First-principles data

| Formula | System | Method | Remark | Absolute difference in E<sub>vac</sub> between the top and bottom surfaces [eV] |
|---|---|---|---|---|
| a free-standing (100) film of 6 cation layers cut from antipolar orthorhombic (Pbca) HfO2 | indexed on a 10.0 × 5.2 × 5.0 Å cell, with 4 H2O taken up on each face per 26 Å² cell | LDA on r2SCAN+rVV10 geometries | not checked against measurements; some molecules are loosely bound and turn easily; sensitive to the arrangement of H | 0.01 |